{"formula": "thermal ALD of Ru on Ru(10-15) from Ru(dmpd)2, then O2", "case": "doses: 10 Pa for 2 s then 100 Pa for 10 s, with 5 s purges, dmpd: 2,4-dimethylpentadienyl", "xc": "a mean-field microkinetic model on optB88-vdW//rev-vdW-DF2 (worse than guessing on published processes)", "remark": "this model missed its lab check; every site acts as a step edge in the model; the precursor already loosens a ligand as it lands; the model has no sink for the precursor's carbon, so any that stays limits growth; saturation is unsure, as dense layers rebuild the surface; self-limited growth", "net Ru atom uptake per ALD cycle at 300 °C [atoms/nm²]": 2.7, "net Ru atom uptake per ALD cycle at 400 °C [atoms/nm²]": 1.9}
{"formula": "thermal ALD of RuSi on Ru/Si-terminated CsCl-type RuSi(110) from Ru(Me-amd)2(CO)2, then SiH2I2", "case": "doses: 10 Pa for 2 s then 100 Pa for 10 s, with 5 s purges, Me-amd: N,N'-dimethylacetamidinate", "xc": "a mean-field microkinetic model on optB88-vdW//rev-vdW-DF2 (worse than guessing on published processes)", "remark": "this model missed its lab check; growth from the precursor alone may be false; the model has no sink for the precursor's carbon, so any that stays limits growth; some by-products' volatility is assumed; saturation is unsure, as dense layers rebuild the surface; no growth of RuSi, with solid Si3N4 favoured; that may be false, as this functional puts deposition too far uphill", "net Ru atom uptake per ALD cycle at 100 °C [atoms/nm²]": 0.00, "net Si atom uptake per ALD cycle at 100 °C [atoms/nm²]": 0.00, "net Ru atom uptake per ALD cycle at 300 °C [atoms/nm²]": 0.0074, "net Si atom uptake per ALD cycle at 300 °C [atoms/nm²]": 0.011}